Calculated properties

Calculations on Si2 Zr1 (space group Cmcm) with PET-OMat-S (machine-learned potential) yield a lowest zone-center optical phonon frequency (negative if imaginary) of 148.8 cm-1.

With DFT-r2SCAN, we obtain for Ga2AlBN4 (space group P-42m) (+0.75% biaxial strain in the (001) plane) a lowest zone-center optical phonon frequency (negative if imaginary) of 212.1 cm-1, a mean phonon thermal conductivity κph at a temperature of 300 K of 72.86 W/m·K, a κL (⊥ c, 300 K) of 78.26 W/m·K, a κL,c(300 K) of 62.05 W/m·K and an isotopically pure lattice thermal conductivity κ_pure at room temperature, averaged over x, y and z of 77.97 W/m·K.

Calculations on Co2 Pt1 Ti1 (space group P4/mmm) with DFT-PBEsol (remark: doubtful: the run may have ended in a false, metastable or unconverged electronic or spin state) yield a lowest zone-center optical phonon frequency (negative if imaginary) of 148.8 cm-1.

Calculations on Cu2 In1 (space group Cmcm) with CHGNet 0.3.0 (machine-learned potential) yield a lowest zone-center optical phonon frequency (negative if imaginary) of 36.96 cm-1.

With DFT-r2SCAN, we obtain for Ga1 Hf1 Pt1 (space group P-6m2) a lowest zone-center optical phonon frequency (negative if imaginary) of 90.99 cm-1.

Calculations on Ru1 Ti5 (space group Cmmm) (+3% strain along [100], no Poisson relaxation) with CHGNet 0.3.0 (machine-learned potential) (remark: doubtful: it relaxed to a cell whose proportions differ from the given one's by over 8%) yield a lowest zone-center optical phonon frequency (negative if imaginary) of -79.59 cm-1.

With r2SCAN+D3(BJ), we obtain for Ag1 Ca1 I1 Se1 (space group R-3m) a lowest zone-center optical phonon frequency (negative if imaginary) of 29.79 cm-1.

With PET-MAD-S 1.6 (machine-learned potential), we obtain for Ag2 Ba1 Mg1 Si1 (space group I-4m2) (fixed BaMgAg2Al cell) a lowest zone-center optical phonon frequency (negative if imaginary) of 62.06 cm-1.

With MACE-MPA-0+D3(BJ) (machine-learned potential), we obtain for Ba1 Lu2 Se6 Sr1 (space group Cm) a lowest zone-center optical phonon frequency (negative if imaginary) of 43.59 cm-1.

Calculations on In1 O2 Y1 (space group P63/mmc) (fixed InBiO2 cell) with DFT-PBEsol yield a lowest zone-center optical phonon frequency (negative if imaginary) of 44.63 cm-1.

With DFT (LDA), we obtain for H3 Na2 Rb1 (space group Immm) (ε_[001] = +0.75%, uniaxial) a lowest zone-center optical phonon frequency (negative if imaginary) of 81.71 cm-1.

Calculations on Ca1 Mg2 O8 Sb2 (space group P-3) with DFT-PBEsol (remark: doubtful: two programs disagree under PBEsol) yield a lowest zone-center optical phonon frequency (negative if imaginary) of 28.16 cm-1.

With DFT-PBEsol, we obtain for Ca1 Ga3 La2 (space group P4/mmm) a lowest zone-center optical phonon frequency (negative if imaginary) of 57.88 cm-1.

Calculations on Hg1 S5 Zn4 (space group I-4) ((001) biaxial strain, ε = +0.8%) with DFT-r2SCAN yield a lowest zone-center optical phonon frequency (negative if imaginary) of 55.56 cm-1, an ε∞ (isotropic average) of 5.970 and a n∞ (orientational average) of 2.443.

With DFT-PBEsol, we obtain for In2 Li1 Sb1 Te2 (space group I-4m2) ((110) biaxial strain, ε = +1.5%) a lowest zone-center optical phonon frequency (negative if imaginary) of 35.69 cm-1.

Calculations on Hf1 N3 Nb1 Zr1 (space group P3m1) ((0001) biaxial strain, ε = -1.5%) with DFT-PBEsol yield a lowest zone-center optical phonon frequency (negative if imaginary) of 126.0 cm-1.

Calculations on Cl6 Hg1 Pt1 (space group C2/m) (ε_[001] = +3%, uniaxial) with r2SCAN+D3(BJ) yield a lowest zone-center optical phonon frequency (negative if imaginary) of 46.01 cm-1.

With HSE06+D3(BJ), we obtain for CuSiO3 (space group Pmma) (remark: not the ground state) a lowest zone-center optical phonon frequency (negative if imaginary) of 48.15 cm-1.

Calculations on Te3SeO8 (space group C2) with HSEsol yield a lowest zone-center optical phonon frequency (negative if imaginary) of 44.21 cm-1.

Calculations on Mg1 Sc2 Zr1 (space group P4/mmm) with PET-MAD-S 1.6 (machine-learned potential) yield a lowest zone-center optical phonon frequency (negative if imaginary) of 125.0 cm-1.

Calculations on Ag3AuTeSe (space group R3) (+1.6% biaxial strain in the (0001) plane, other dimensions held) with DFT-HSE06 yield a lowest zone-center optical phonon frequency (negative if imaginary) of 41.42 cm-1.

With DFT-HSE06, we obtain for Br1 Te1 Tl3 (space group C2/m) ((100) biaxial strain, ε = -3%) a lowest zone-center optical phonon frequency (negative if imaginary) of 12.75 cm-1.

Calculations on Bi1 O12 Y6 (space group R-3) ((11-20) biaxial strain, ε = -3%) with DFT-PBEsol yield a lowest zone-center optical phonon frequency (negative if imaginary) of 117.4 cm-1.

Calculations on Ba2 H2 Se1 (space group P-3m1) with DFT-PBEsol yield a lowest zone-center optical phonon frequency (negative if imaginary) of 71.72 cm-1, an ε∞ (isotropic average) of 4.624, a n∞ (orientational average) of 2.151 and a double refraction (ne − no) of -0.005.